| Compound | Symmetry | Functional | Remark | Electron band mass [m0] |
|---|---|---|---|---|
| Cd3ZnS2Te2 | P3m1 | TASK | - | 0.20 |
| Cs2PbF6 | P-3m1 | r2SCAN meta-GGA | - | 1.05 |
| Au2Ga2SeS3 | Cm | r2SCAN+D3(BJ) | - | 0.79 |
| HgMg2S2Te | P3m1 | HSE06 hybrid DFT | - | 0.12 |
| CsAgC2 | P4/mmm | r2SCAN meta-GGA | - | 0.48 |
| CuNCO | Cmcm | r2SCAN+D4 | - | 0.58 |
| Na2MgHgF6 | R3 | DFT (PBEsol) | - | 0.63 |
| Ba2AlNbO6 | Fm-3m | r2SCAN meta-GGA | doubtful | 1.08 |